Fe2Nb2O7 in C2/m by r2SCAN meta-GGA → formation energy per atom -2.24 eV atom⁻¹
vanadium chromium manganese silicide VCrMnSi in F-43m, no. 216 by DFT (PBEsol) → stiffness matrix element C12 165.4 GPa, stiffness matrix element C44 141.3 GPa, maximum atom-resolved spin moment 1.201 μB, VRH Poisson's ratio 0.280, longitudinal acoustic velocity (polycrystalline average) 7.419 km s⁻¹, S-wave velocity of the polycrystalline material 4.104 km s⁻¹
cesium iridium hydride Cs3IrH6 in Fm-3m, no. 225, (110) facet, slab thickness = 6.3 Å by r2SCAN+D3(BJ)+SOC → surface energy 0.36 J/m²
LiSbSe2 in I41/amd, no. 141 by DFT (PBEsol) → stiffness matrix element C44 21.40 GPa, VRH Poisson's ratio 0.243, longitudinal acoustic velocity (polycrystalline average) 4.158 km s⁻¹, S-wave velocity of the polycrystalline material 2.422 km s⁻¹, Debye temperature ΘD from the average sound velocity 283.8 K
Ru6CoCuAl8 intermetallic in P4/mmm, no. 123, point defect Co_Ru^0 (site 3 of 4), 32-site supercell, all Δμ = 0 relative to the elemental phases by DFT-LDA (remark: doubtful: it includes the strain energy of another functional's geometry) → defect formation enthalpy ΔHf 0.09 eV
TaW2Mo2 in R-3m, (0001) surface, 13.7 Å film by HSE06 hybrid DFT → computed energy band gap 0.00 eV
ordered Sn1.5GeSi0.5N4 in R3m, no. 160, point defect V_Ge^0 (6-fold site), 56-site supercell by r2SCAN meta-GGA (remark: doubtful: the moment doesn't fit the electron count, so bands are partly filled on this k-mesh) → computed largest eigenvalue gap in the neighborhood of the Fermi level 1.099 eV, computed E_gap (HOMO-LUMO) 0.000 eV
ordered GaP0.75Sb0.25 in Amm2, no. 38, point defect Bi_Sb, on 1 of 4 sublattice sites by HSE06 hybrid DFT (remark: doubtful: it includes the strain energy of another functional's geometry) → substitutional energy 0.74 eV
copper zirconium sulfide Cu2ZrS3 in P21/m, no. 11, ultrathin sheet, thickness of 3 layers by HSE06+D3 → cleavage energy 0.34 J/m²
ScK2SbTe4 in P2/m, no. 10 by mBEEF → formation energy per atom -1.02 eV atom⁻¹
Nb3C2 in C2/m by HSE06 hybrid DFT → computed energy band gap 0.00 eV
silver copper tin selenide Ag2CuSnSe4 in I-42m, no. 121, point defect Se_Sn^0, 32-site supercell, all Δμ = 0 relative to the elemental phases by DFT-LDA (remark: doubtful: it includes the strain energy of another functional's geometry) → defect formation enthalpy ΔHf 1.99 eV
Cr2CoGaO6 in R3, Ge substituting for Co, 1 in 4 by r2SCAN+rVV10 → computed E_gap (HOMO-LUMO) 0.000 eV
LiBaBi intermetallic in P63/mmc, no. 194, (11-20) facet, slab thickness = 5.0 Å by HSE06 hybrid DFT → computed energy band gap 0.93 eV
Cd2HgZn3S6 in P3m1, Sb substituting for S (next to 1 Hg and 3 Zn), 1 in 18 by HSE06 hybrid DFT (remark: doubtful: a missing or small moment may come from starting with too little spin, or none) → net spin magnetisation per cell 0.000 μB, maximum atom-resolved spin moment 0.000 μB
Sr2AlNbO6 in Fm-3m, Pt substituting for Nb, 1 in 4 by PBEsol+SOC (remark: doubtful) → net spin magnetisation per cell 0.371 μB, maximum atom-resolved spin moment 0.135 μB, maximum on-site orbital magnetic moment (absolute value) 0.241 μB